According to DFT-r2SCAN, orthorhombic MgGa2SiAs4 in No. 31 has an e-ph coupling parameter for 0.1 excess electrons per atom using the r²SCAN functional of 0.90, a r2SCAN logarithmically averaged phonon energy ħω_log with 0.1 added electrons per atom of 9.0 meV, an anisotropic T_c at a doping of 0.1 electrons per atom (r2SCAN) of 5.7 K and a SC transition temperature (r2SCAN, electron-doped, 0.1 e⁻/atom) of 5.7 K.
According to DFT-r2SCAN, tetragonal ordered Cd0.5Zn0.5SnSb2 in No. 82 has an e-ph coupling parameter for 0.1 excess electrons per atom using the r²SCAN functional of 2.00, a r2SCAN logarithmically averaged phonon energy ħω_log with 0.1 added electrons per atom of 2.6 meV, an anisotropic T_c at a doping of 0.1 electrons per atom (r2SCAN) of 5.8 K and a SC transition temperature (r2SCAN, electron-doped, 0.1 e⁻/atom) of 5.6 K.
At the DFT-r2SCAN level, wurtzite CdSe in No. 186 shows an e-ph coupling parameter for 0.1 excess electrons per atom using the r²SCAN functional of 0.74, a r2SCAN logarithmically averaged phonon energy ħω_log with 0.1 added electrons per atom of 5.1 meV, an anisotropic T_c at a doping of 0.1 electrons per atom (r2SCAN) of 2.0 K and a SC transition temperature (r2SCAN, electron-doped, 0.1 e⁻/atom) of 2.0 K.
According to DFT-r2SCAN, CuAu-ordered In0.5Al0.5As (remark: the doped crystal may be unstable) has an e-ph coupling parameter for 0.1 excess electrons per atom using the r²SCAN functional of 0.59, a r2SCAN logarithmically averaged phonon energy ħω_log with 0.1 added electrons per atom of 11.1 meV, an anisotropic T_c at a doping of 0.1 electrons per atom (r2SCAN) of 2.6 K and a SC transition temperature (r2SCAN, electron-doped, 0.1 e⁻/atom) of 2.3 K.